| Compound | Space group | System | measured | Method | Remark | Mean electron effective mass [electron masses] |
|---|---|---|---|---|---|---|
| Ga2Se3 | C2/m | sheet, 2 layers | - | HISS | - | 0.20 |
| Hf3TiS5Se3 | Cm | sheet, 1 layer | - | r²SCAN+D3(BJ) | - | 0.59 |
| In<sub>2</sub>Pd<sub>4</sub>Sb<sub>2</sub>Ti<sub>3</sub>Zr | C2, no. 5 | - | - | HSE12 | doubtful | 0.82 |
| gadolinium orthoniobate | C2/c, no. 15 | - | - | HSE | doubtful | 1.33 |
| Ag<sub>3</sub>Al<sub>4</sub>AuO<sub>8</sub> | Imm2, no. 44 | - | - | r²SCAN | - | 0.59 |
| niobia | Pmmn, no. 59 | - | Nb2O5 (α): electron mass 4 m_e (oxygen-deficient, n-type, Seebeck effect) | r²SCAN+rVV10 | - | 0.66 |
| In<sub>2</sub>SeTe | Cm, no. 8 | - | - | HSE06+D3 | - | 0.21 |
| BiSbOS2 | Cmc21 | - | - | r²SCAN | - | 0.38 |
| Ba<sub>4</sub>HfO<sub>8</sub>Pb<sub>2</sub> | I4/mmm, no. 139 | - | - | r²SCAN | - | 1.00 |
| P<sub>2</sub>SrZn<sub>2</sub> | I4/mmm, no. 139 | - | - | HISS | - | 0.27 |
| Ca2Zn2SO3 | Pmm2 | - | - | WC | - | 0.29 |
| CsPbInBr5Cl | P1 | - | - | GGA-PBEsol | - | 0.96 |
| Al<sub>2</sub>GaLaO<sub>6</sub> | P-1, no. 2 | - | - | GGA-PBEsol | - | 0.43 |
| Ca<sub>2</sub>LuO<sub>8</sub>Y<sub>3</sub> | Cm, no. 8 | - | - | GGA-PBEsol | - | 0.80 |
| Ba<sub>2</sub>H<sub>2</sub>Te | I4/mmm, no. 139 | - | - | GLLB-SC | - | 0.47 |
| SrAg2GeS4 | I222 | - | - | r²SCAN+SOC | - | 0.25 |
| Cs2MoOF5 | I4mm | - | - | r²SCAN | - | 5.58 |
| Ga<sub>3</sub>S<sub>2</sub>Se | Cm, no. 8 | - | - | TM | doubtful | 0.20 |
| AsInMg<sub>2</sub>N<sub>4</sub> | Pmn2<sub>1</sub>, no. 31 | - | - | GGA-PBEsol | - | 0.19 |
| Cs<sub>2</sub>Pb<sub>2</sub>STe<sub>2</sub> | C2/m, no. 12 | - | - | r²SCAN+SOC | - | 1.11 |
| SnSiS3 | R3c | - | - | r²SCAN+rVV10 | doubtful | 0.73 |
| B<sub>2</sub>GaN<sub>3</sub> | Amm2, no. 38 | - | - | GLLB-SC | - | 0.64 |
| CsHSe | P2<sub>1</sub>/m, no. 11 | - | - | DFT-LDA | - | 0.33 |
| Ga<sub>5</sub>InS<sub>2</sub>Te<sub>4</sub> | Cm, no. 8 | ultrathin sheet, 3L | - | r²SCAN+D3(BJ) | - | 0.32 |